Computed values

## zirconium nickel aluminum antimonide (Zr2Ni4AlSb) (C2/m, monoclinic)
HISS results
theoretical energy band gap: 0.00 eV

## intermetallic Sc4ZrAg3 (P4/mmm, tetragonal), silver-site gold (AuAg) (14-fold site), 1 out of 12
r²SCAN+SOC results
density of states within about 0.4 eV of the Fermi energy: 0.982 states/eV per atom

## InAl5N3P3 (P3m1)
r²SCAN+SOC results
density of states within about 0.4 eV of the Fermi energy: 0.069 states/eV per atom

## intermetallic WRh3 (P63/mmc, hexagonal), rhodium-site silicon (SiRh), 1 out of 18
HSE results
density of states within about 0.4 eV of the Fermi energy: 0.485 states/eV per atom

## ordered MgS0.5Te0.5 (I-42d, tetragonal)
GGA-PBEsol results
bulk modulus K: 46 GPa

## NiAu2Ag3Pd6In3 (Cm, monoclinic)
r²SCAN results
theoretical density: 11.48 g/cm^3
avg. NN distance rNN: 2.742 Å
unit-cell edge length a: 5.120 Å
unit-cell parameter b: 8.882 Å
unit-cell parameter c: 11.32 Å
∠(a, c) of the conventional cell: 98.62 degrees

## W2CoPt (I4/mmm), (100) surface, 5.6 Å film
BLYP results
workfunction: 4.25 eV

## magnesium rhodium cobalt carbide (MgRhCo2C) (Pmmm, orthorhombic), magnesium-site lithium (LiMg), 1 out of 6
GGA-PBEsol results
density of states within about 0.4 eV of the Fermi energy: 0.825 states/eV per atom
electron spin polarization in an energy window around EF: -39.70 %
M_tot per cell: 6.947 Bohr magnetons
largest on-site spin moment: 0.610 Bohr magnetons

## ordered Ta0.875Nb0.125N (P-6m2, hexagonal)
OFR2 results
remark: doubtful: it includes the strain energy of another functional's geometry
mixing energy relative to NbN and TaN in the P63/mmc structure: -1.808 meV/atom

## calcium chromium boride (CaCr2B6) (Immm, orthorhombic)
v2-sregTM results
density of states within about 0.4 eV of the Fermi energy: 0.436 states/eV per atom

## niobium telluride (NbTe3) (Cmcm, orthorhombic), sheet, 1 layer thick
PBEsol+DMFT results
max. long-lived d moment (PM state): 0.073 Bohr magnetons
max. instantaneous d moment: 1.734 Bohr magnetons
quasiparticle mass renormalisation: 1.054

## ordered Ta0.25Nb0.75O2 (001) (Immm, orthorhombic), 3.5 Å thick layer
r²SCAN results
density of states within about 0.2 eV of the Fermi energy: 0.552 states/eV per atom